compound	case	theory	nuclear quadrupole coupling constant (NQCC) of gallium-69 [MHz]	EFG asymmetry (V_xx − V_yy)/V_zz	∫(ρ↑ − ρ↓) dV over the atom's Voronoi cell [electrons]	atomic s spin population ρ_s (PAW sphere) [electrons]	spin-up minus spin-down p occupation in the atom's PAW sphere [electrons]	N_d↑ − N_d↓ in the atom's PAW sphere [electrons]
alpha-gallium nitride	B–In complex (B_{Ga}–In_{Ga}), charge +1, spin 1/2, about C1 symmetry, nucleus: Ga with 4 N at 1.93 to 1.95 Å, 1.93 Å from the atom with the most spin, the higher in isotropic coupling's size of 2 such	HSE06 hybrid DFT	13.2	0.04	-0.005	-0.006	-0.011	0.009